According to PBE, rock-salt CoO (space group Fm-3m) (remark: not the ground state; doubtful) has a density of states within about 0.2 eV of the Fermi level of 2.051 states/eV per atom, a spin polarisation near the Fermi level of -75.98 % and an elastic constant C11 of 171.1 GPa. In experiments on it, the C11 is 261.23 GPa (single crystal, 298 K).
According to PBEsol, CdHgSe₂ (space group P3m1, No. 156) (remark: without LO-TO splitting) has a highest zone-center phonon frequency of 180 cm⁻¹.